Calculated properties

wurtzite GaN with 12.5% Be and 12.5% Si on the cation sublattice (relaxed lattice parameters and positions (zero stress), one Ga36Be6Si6N48 SQS, no configurational averaging) was studied in r2SCAN+rVV10 (remark: this method missed its lab check), where its optical permittivity perpendicular to c equals 5.15 and its optical permittivity along c equals 5.34.
Within GGA-PBEsol, anion-substituted WZ GaN ([As] = 8.33% of anions) (no external stress, supercell composition Ga48N44As4) (remark: the same calculation in r2SCAN+rVV10 missed its lab check) is found to have an optical permittivity perpendicular to c of 6.62 and an optical permittivity along c of 7.04.
wurtzite AlN with 8.33% Mg and 8.33% Si on the cation sublattice ((0001) film, +3% epitaxial strain, one Al40Mg4Si4N48 SQS supercell) was studied in GGA-PBEsol (remark: the same calculation in r2SCAN+rVV10 missed its lab check), where its optical permittivity perpendicular to c equals 4.68 and its optical permittivity along c equals 4.88.
Within GGA-PBEsol, wurtzite GaN containing 4.17 at.% boron relative to total cations ((0001) film, +3% epitaxial strain, one Ga46B2N48 SQS supercell) (remark: the same calculation in r2SCAN+rVV10 missed its lab check) is found to have an optical permittivity perpendicular to c of 6.17 and an optical permittivity along c of 6.12.
Within LDA, wurtzite GaN with Lu on 8.33% of the cation sites ((0001) film at -3% biaxial strain, one quasi-random Ga44Lu4N48 cell) (remark: the same calculation in r2SCAN+rVV10 missed its lab check) is found to have an optical permittivity perpendicular to c of 5.67 and an optical permittivity along c of 6.05.
wurtzite GaN containing 29.2 at.% scandium relative to total cations (relaxed lattice parameters and positions (zero stress), one Ga34Sc14N48 SQS, no configurational averaging) was studied in r²SCAN (remark: the same calculation in r2SCAN+rVV10 missed its lab check), where its optical permittivity perpendicular to c equals 5.70 and its optical permittivity along c equals 5.85.
Within GGA-PBEsol, wurtzite AlN with 8.33% Mg and 8.33% Sn on the cation sublattice (relaxed lattice parameters and positions (zero stress), one Al40Mg4Sn4N48 SQS, no configurational averaging) (remark: the same calculation in r2SCAN+rVV10 missed its lab check) is found to have an optical permittivity perpendicular to c of 4.84 and an optical permittivity along c of 5.14.
wurtzite ZnO with 4.17% Na and 4.17% Al on the cation sublattice (relaxed lattice parameters and positions (zero stress), one Zn44Na2Al2O48 SQS, no configurational averaging) was studied in r2SCAN+rVV10 (remark: this method missed its lab check), where its optical permittivity perpendicular to c equals 4.18 and its optical permittivity along c equals 4.24.
wurtzite AlN with 16.7% Mg and 8.33% Ta on the cation sublattice ((0001) film, +1% epitaxial strain, one Al36Mg8Ta4N48 SQS supercell) was studied in GGA-PBEsol (remark: the same calculation in r2SCAN+rVV10 missed its lab check), where its optical permittivity perpendicular to c equals 5.00 and its optical permittivity along c equals 5.32.
Within LDA, wurtzite Al0.75Sc0.25N with Zr on 6.25% of the cation sites and compensating vacancies on 2.08% of the cation sites ((0001) film at +1% biaxial strain, one quasi-random Al32Sc12Zr3N48 cell) (remark: the same calculation in r2SCAN+rVV10 missed its lab check) is found to have an optical permittivity perpendicular to c of 5.46 and an optical permittivity along c of 5.86.
Within LDA, wurtzite GaN containing 33.3 at.% lanthanum relative to total cations ((0001) film, +3% epitaxial strain, one Ga32La16N48 SQS supercell) (remark: the same calculation in r2SCAN+rVV10 missed its lab check) is found to have an optical permittivity perpendicular to c of 7.62 and an optical permittivity along c of 7.40.
wurtzite GaN with 16.7% Mg and 16.7% Ti on the cation sublattice ((0001) film, -2% epitaxial strain, one Ga32Mg8Ti8N48 SQS supercell) was studied in GGA-PBEsol (remark: the same calculation in r2SCAN+rVV10 missed its lab check), where its optical permittivity perpendicular to c equals 6.26 and its optical permittivity along c equals 6.58.
Within r²SCAN, wurtzite AlN with 25% Zn and 25% Ti on the cation sublattice (relaxed lattice parameters and positions (zero stress), one Al24Zn12Ti12N48 SQS, no configurational averaging) (remark: the same calculation in r2SCAN+rVV10 missed its lab check) is found to have an optical permittivity perpendicular to c of 5.79 and an optical permittivity along c of 6.07.
wurtzite GaN with 2.08% Li and 4.17% Zr on the cation sublattice (relaxed lattice parameters and positions (zero stress), one Ga45Zr2LiN48 SQS, no configurational averaging) was studied in HSE (remark: the same calculation in r2SCAN+rVV10 missed its lab check), where its optical permittivity perpendicular to c equals 5.19 and its optical permittivity along c equals 5.34.
Within r2SCAN+rVV10, wurtzite AlN:O with 6.25% anion-site substitution and 2.08% of cation sites vacant for charge compensation (no external stress, supercell composition Al47N45O3) (remark: this method missed its lab check) is found to have an optical permittivity perpendicular to c of 4.09 and an optical permittivity along c of 4.26.
wurtzite GaN with 4.17% Li and 8.33% Zr on the cation sublattice (relaxed lattice parameters and positions (zero stress), one Ga42Zr4Li2N48 SQS, no configurational averaging) was studied in r2SCAN+rVV10 (remark: this method missed its lab check), where its optical permittivity perpendicular to c equals 5.63 and its optical permittivity along c equals 5.81.
Within HSE, wurtzite GaN containing 50 at.% lutetium relative to total cations (relaxed lattice parameters and positions (zero stress), one Ga24Lu24N48 SQS, no configurational averaging) (remark: the same calculation in r2SCAN+rVV10 missed its lab check) is found to have an optical permittivity perpendicular to c of 5.45 and an optical permittivity along c of 5.64.
wurtzite AlN containing 25 at.% dysprosium relative to total cations (relaxed lattice parameters and positions (zero stress), one Al36Dy12N48 SQS, no configurational averaging) was studied in r2SCAN+rVV10 (remark: this method missed its lab check), where its optical permittivity perpendicular to c equals 5.04 and its optical permittivity along c equals 5.13.
Within LDA, wurtzite GaN containing 8.33 at.% indium relative to total cations ((0001) film, +1% epitaxial strain, one Ga44In4N48 SQS supercell) (remark: the same calculation in r2SCAN+rVV10 missed its lab check) is found to have an optical permittivity perpendicular to c of 5.94 and an optical permittivity along c of 6.04.
wurtzite AlN with La on 16.7% of the cation sites, with the dopants filling adjacent basal planes in turn (stress-free, Al40La8N48 cell) was studied in r²SCAN (remark: the same calculation in r2SCAN+rVV10 missed its lab check), where its optical permittivity perpendicular to c equals 5.51 and its optical permittivity along c equals 5.14.
wurtzite GaN with 8.33% Be and 8.33% Zr on the cation sublattice (relaxed lattice parameters and positions (zero stress), one Ga40Be4Zr4N48 SQS, no configurational averaging) was studied in r2SCAN+rVV10 (remark: this method missed its lab check), where its optical permittivity perpendicular to c equals 5.65 and its optical permittivity along c equals 5.84.
Within r²SCAN, wurtzite AlN with Ca on 16.7% of the cation sites and Ti on 16.7% of the cation sites ((0001) film at +3% biaxial strain, one quasi-random Al32Ca8Ti8N48 cell) (remark: the same calculation in r2SCAN+rVV10 missed its lab check) is found to have an optical permittivity perpendicular to c of 5.22 and an optical permittivity along c of 5.42.
Within LDA, wurtzite Al0.75Sc0.25N containing 2.08 at.% gadolinium relative to total cations (relaxed lattice parameters and positions (zero stress), one Al35Sc12GdN48 SQS, no configurational averaging) (remark: the same calculation in r2SCAN+rVV10 missed its lab check) is found to have an optical permittivity perpendicular to c of 5.25 and an optical permittivity along c of 5.48.
wurtzite AlN with Zn on 8.33% of the cation sites and Ta on 4.17% of the cation sites (stress-free, one quasi-random Al42Zn4Ta2N48 cell) was studied in r2SCAN+rVV10 (remark: this method missed its lab check), where its optical permittivity perpendicular to c equals 4.51 and its optical permittivity along c equals 4.71.